Computed values

Ag2CdZn3Ga2S8 in P1, +3% uniaxial strain along [010] | r²SCAN | calculated minimum direct band gap: 1.925 eV
CsZnInCl6 in P312 | GGA-PBEsol | calculated minimum direct band gap: 3.744 eV